DFT results

r²SCAN gives YRhZnGe₂ in I-4m2 an ε′(633 nm) of -0.86 and an optical dielectric constant (imaginary part, 633 nm) of 20.

r²SCAN predicts that Pd₂Cu₂Sb in R-3m has an ε′(633 nm) of -5.6 and an optical dielectric constant (imaginary part, 633 nm) of 7.9.

r²SCAN predicts that Ir₈Pd in I4/mmm has an ε′(633 nm) of -28 and an optical dielectric constant (imaginary part, 633 nm) of 37.

r²SCAN gives Co₂Ni₂Pt in C2/m an ε′(633 nm) of -11 and an optical dielectric constant (imaginary part, 633 nm) of 26.

r²SCAN predicts that NbNiZn in P6₃/mmc has an ε′(633 nm) of -4.2 and an optical dielectric constant (imaginary part, 633 nm) of 35.

r2SCAN+rVV10 gives BaSbBr in P2₁/m an ε′(633 nm) of -1.4 and an optical dielectric constant (imaginary part, 633 nm) of 15.

r²SCAN gives Pd2Ag5Al in Pbam an ε′(633 nm) of -13 and an optical dielectric constant (imaginary part, 633 nm) of 7.5.

r²SCAN predicts that La₂CuAl in P2₁/m has an ε′(633 nm) of -5.3 and an optical dielectric constant (imaginary part, 633 nm) of 23.

r²SCAN predicts that CuAu₅Ga₄ in C2/m has an ε′(633 nm) of -18 and an optical dielectric constant (imaginary part, 633 nm) of 20.

r2SCAN+rVV10 gives LaZnBi₂ in I4/mmm an ε′(633 nm) of 5.3 and an optical dielectric constant (imaginary part, 633 nm) of 24.

r²SCAN predicts that NiAu₂Sn₄ in R-3m has an ε′(633 nm) of -7.7 and an optical dielectric constant (imaginary part, 633 nm) of 28.

r²SCAN gives Y₂NiAlSi in Imm2 an ε′(633 nm) of -3.9 and an optical dielectric constant (imaginary part, 633 nm) of 16.

r²SCAN gives Zr₃Ru₄Zn in R-3m an ε′(633 nm) of 13 and an optical dielectric constant (imaginary part, 633 nm) of 19.

r²SCAN gives Y₂IrAuAl₄ in Amm2 an ε′(633 nm) of -0.85 and an optical dielectric constant (imaginary part, 633 nm) of 25.

r²SCAN predicts that BiU₂N₂ in I4/mmm has an ε′(633 nm) of 10 and an optical dielectric constant (imaginary part, 633 nm) of 14.

r²SCAN predicts that Sc2CrAl3 in P63/mmc has an ε′(633 nm) of -0.47 and an optical dielectric constant (imaginary part, 633 nm) of 22.

r²SCAN gives Ba2Au4ZnGa3 in P-4m2 an ε′(633 nm) of -11 and an optical dielectric constant (imaginary part, 633 nm) of 23.

r²SCAN predicts that SmNiB₄ in I4/mmm has an ε′(633 nm) of 1.5 and an optical dielectric constant (imaginary part, 633 nm) of 16.

r²SCAN gives Mn₃Fe₅ in Cmmm an ε′(633 nm) of -1.9 and an optical dielectric constant (imaginary part, 633 nm) of 26.

r²SCAN predicts that Ti6VRh5 in Immm has an ε′(633 nm) of -8.7 and an optical dielectric constant (imaginary part, 633 nm) of 26.

r²SCAN gives Y₄ZnS₂ in Cmcm an ε′(633 nm) of 0.34 and an optical dielectric constant (imaginary part, 633 nm) of 10.

r2SCAN+rVV10 gives ScCl in R-3m an ε′(633 nm) of 6.6 and an optical dielectric constant (imaginary part, 633 nm) of 7.9.

r²SCAN gives ordered Ta₂.₅Nb₀.₅C₂ in C2/m an ε′(633 nm) of 3.8 and an optical dielectric constant (imaginary part, 633 nm) of 23.

r²SCAN gives MgAu₄Ga in Cmmm an ε′(633 nm) of -14 and an optical dielectric constant (imaginary part, 633 nm) of 13.

r²SCAN predicts that MgRh₈ in I4/mmm has an ε′(633 nm) of -27 and an optical dielectric constant (imaginary part, 633 nm) of 30.

r²SCAN gives Nb5Pd2 in I4/mmm an ε′(633 nm) of -0.22 and an optical dielectric constant (imaginary part, 633 nm) of 27.

r²SCAN gives DyCu3Ga2 in P6/mmm an ε′(633 nm) of -4.5 and an optical dielectric constant (imaginary part, 633 nm) of 14.

r²SCAN predicts that Sr₂PdGa₂ in C2/m has an ε′(633 nm) of -8.1 and an optical dielectric constant (imaginary part, 633 nm) of 14.

r²SCAN gives TiNi₄Rh in F-43m an ε′(633 nm) of -3.6 and an optical dielectric constant (imaginary part, 633 nm) of 33.

r²SCAN gives CaPtSb in P-6m2 an ε′(633 nm) of 2.4 and an optical dielectric constant (imaginary part, 633 nm) of 7.7.

r²SCAN gives Sc3Ir2 in P-3m1 an ε′(633 nm) of 13 and an optical dielectric constant (imaginary part, 633 nm) of 21.

r²SCAN gives Hf₂MoIr in P4/mmm an ε′(633 nm) of -2.3 and an optical dielectric constant (imaginary part, 633 nm) of 17.